transition-state theory on ωB97M-V//r²SCAN+rVV10 gives the reaction O-H* + HfCl4 → O-HfCl3* + HCl at a full inhibitor layer of aniline (bound by aniline + NH2* → C6H6N* + NH3; 3.8 per nm²) on aminated m-HfO₂(001) with 3.8 bridging NH₂/nm² and 3.8 bridging OH/nm² (1.06 nm² cell, gas at 10 Pa) (remark: not checked against measurements; from a constrained structure, not a true saddle; the slab has a lower form; the true top may be higher; with estimated vibrations) a log10 of the surface reaction rate constant relative to the adsorbed state, k in s⁻¹, T = 250 °C of -10.3. optB88-vdW//r²SCAN+rVV10 predicts that the reaction Mo(CO)3(cht·H)* + H2 → Mo(CO)2(cht·H)(H2)* + CO on O-Mo(CO)₃(cht·H)*-decorated amorphous TiO₂ (4.1 OH per nm²), made by O-H* + Mo(cht)(CO)₃ → O-Mo(CO)₃(cht·H)* (1.46 nm² cell) (remark: not checked against measurements; one patch of a glass that a learned potential made) has a reaction energy from the separated reactants to the adsorbed products of 0.70 eV, a reaction energy from the separated reactants to the separated products of 1.07 eV and a byproduct desorption energy, E_des of 0.38 eV. r²SCAN+rVV10 gives H2 adsorbed on a full inhibitor layer of 2,2,6,6-tetramethyl-3,5-heptanedione (enol) (bound by Hthd → C11H19O2* + ½ H2; 1.3 per nm²) on bare Mo(110) (1.54 nm² cell) (remark: this method missed its lab check on layers' densities and losses; a bond of the adsorbed molecule is much longer than in the gas) a non-dissociative adsorption energy (negative if bound) of -0.48 eV. transition-state theory on optB88-vdW//r²SCAN+rVV10 gives the reaction O-[C6H11]* + Ru(EtCp)2 → O-Ru(EtCp)* + [C6H11]EtCp (Ru(EtCp)2 = bis(ethylcyclopentadienyl)ruthenium) at a full inhibitor layer of 3-hexyne (bound by hexyne + H* → C6H11*; 3.1 per nm²) on TiN(111) terminated by a full O overlayer where the next N plane would sit, with one H per three O (1.62 nm² cell, gas at 10 Pa) (remark: not checked against measurements; from a constrained structure, not a true saddle; other bonds change too; the final products' energy is unknown; with estimated vibrations) a log10 of the site-normalised net rate (s⁻¹) at 150 °C, parallel reactions not considered of -74.1, a log10 of the site-normalised net rate (s⁻¹) at 250 °C, parallel reactions not considered of -60.1 and a log10 of the site-normalised net rate (s⁻¹) at 350 °C, parallel reactions not considered of -50.6. optB88-vdW//r²SCAN+rVV10 predicts that the reaction O-H* + RuCp2 → O-Ru(C5H5)* + CpH (RuCp2 = bis(cyclopentadienyl)ruthenium) on disordered RuO2 layer on Ru(0001), with 3.8 OH per nm² (a model of ruthenium's native oxide) (1.57 nm² cell) (remark: r2SCAN+rVV10 missed its lab check on barriers; its electronic state is in doubt; one patch of a glass that a learned potential made) has a reaction barrier from the adsorbed state of 1.44 eV and a transition-state energy relative to the separated reactants of 0.32 eV. rev-vdW-DF2//r²SCAN+rVV10 predicts that the reaction MoCl5 → MoCl4* + Cl* at a full inhibitor layer of butanethiol (bound by BuSH → C4H9S* + H*; 4.4 per nm²) on bare NiSi(010), in the setting Pnma, whose b is the shortest axis (1.13 nm² cell) (remark: not checked against measurements; the adsorbed precursor is ionized, so this holds only at about one per cell; the slab has a lower form) has a reaction barrier from the adsorbed state of 1.66 eV. transition-state theory on rev-vdW-DF2//r²SCAN+rVV10 gives the reaction MoO2Cl2 → MoO2Cl* + Cl* at a full inhibitor layer of aniline (bound by aniline + OH* → C6H6N* + H2O; 3.6 per nm²) on wurtzite CoO(0001) with 5.7 bridging OH per nm² (a model of cobalt's native oxide) (1.40 nm² cell, gas at 10 Pa) (remark: not checked against measurements; a higher saddle may lie on the way; from a constrained structure, not a true saddle; the product can fall back, so it assumes a further step that takes 1 s; this method nearly closes the oxide's gap; with estimated vibrations) a log10 of the site-normalised net rate (s⁻¹) at 250 °C, parallel reactions not considered of -1.8, a log10 of the site-normalised net rate (s⁻¹) at 400 °C, parallel reactions not considered of -1.5 and a log10 of the site-normalised net rate (s⁻¹) at 550 °C, parallel reactions not considered of -3.3. transition-state theory on optB88-vdW//r²SCAN+rVV10 predicts that TaCl5 adsorbed on a full inhibitor layer of aniline (bound by aniline → C6H6N* + ½ H2; 2.7 per nm²), less one molecule per cell, on bare W(110) (1.48 nm² cell) (remark: not checked against measurements; with estimated vibrations) has an Arrhenius activation energy E_a,des for desorption of the intact molecule, T = 400 °C of 3.14 eV, a 250 °C rate constant for desorption as the intact molecule, as log10(k/s⁻¹) of -12.5, a 400 °C rate constant for desorption as the intact molecule, as log10(k/s⁻¹) of -5.7 and a 550 °C rate constant for desorption as the intact molecule, as log10(k/s⁻¹) of -1.4. optB88-vdW//r²SCAN+rVV10 gives the reaction RuCp2 → Ru(C5H5)* + C5H5* (opening one of the surface's Si-Si bonds; RuCp2 = bis(cyclopentadienyl)ruthenium) on Si(110), with one H on each top Si atom (1.25 nm² cell) (remark: r2SCAN+rVV10 missed its lab check on barriers; from a constrained structure, not a true saddle) a reaction barrier from the adsorbed state of 3.24 eV and a transition-state energy relative to the separated reactants of 2.69 eV. transition-state theory on r²SCAN+rVV10 gives the reaction O-[C10H23Si]* + HfCp(NMe2)3 → O-Hf(C5H5)(NMe2)2* + [C10H23Si]NMe2 (HfCp(NMe2)3 = (cyclopentadienyl)tris(dimethylamido)hafnium) at a full inhibitor layer of (dimethylamino)dimethyl(octyl)silane (bound by SiMe2(nOct)(NMe2) + H* → SiC10H23* + C2H7N; 2.8 per nm²), less one molecule per cell, on non-crystalline SiO₂ with 4.1 surface OH groups per square nanometer (1.45 nm² cell, gas at 10 Pa) (remark: not checked against measurements; one patch of a glass that a learned potential made; the reference layer relaxed to a lower form; the slab has a lower form; with estimated vibrations) a log10 of the first-order pre-exponential factor for reaction of the adsorbed species in s⁻¹ at 250 °C of 9.3 and a log10 of the surface reaction rate constant relative to the adsorbed state, k in s⁻¹, T = 250 °C of -17.8. r²SCAN+rVV10 gives the reaction Ru(chd)(CO)2* + H2 → Ru(chd)(CO)2(H2) (which leaves the surface) on β-Si3N4(0001) with 6.0 OH and 6.0 NH per nm², carrying the product of Ru(chd)(CO)3 → Ru(chd)(CO)2* + CO (1.50 nm² cell) (remark: the reference surface relaxed to a lower form; the slab has a lower form) a Ru–H separation at the saddle point for the bond that forms of 2.35 Å, a Ru–O separation at the saddle point for the bond that breaks of 3.07 Å, a TS imaginary frequency (lower bound) of 100 1/cm and a zero-point energy of the transition state less that of the separated reactants of 0.06 eV. transition-state theory on rev-vdW-DF2//r²SCAN+rVV10 gives the reaction Ru(tmm)(CO)3 → C7H5O3Ru* + H* (by C-H scission; Ru(tmm)(CO)3 = tricarbonyl(trimethylenemethane)ruthenium) at a full inhibitor layer of aniline (bound by aniline → aniline*; 1.3 per nm²), less one molecule per cell, on clean Ir(111) surface (1.59 nm² cell, gas at 10 Pa) (remark: not checked against measurements; assumes that the H is carried off; with estimated vibrations) a log10 of the site-normalised net rate (s⁻¹) at 150 °C, parallel reactions not considered of 4.2, a log10 of the site-normalised net rate (s⁻¹) at 250 °C, parallel reactions not considered of 4.2 and a log10 of the site-normalised net rate (s⁻¹) at 350 °C, parallel reactions not considered of 4.1.